Sr2NCl [R-3m], on the lattice of Ca2NCl
functional: DFT (PBEsol)
reciprocal of the direction-averaged inverse hole effective mass: 1.712 m0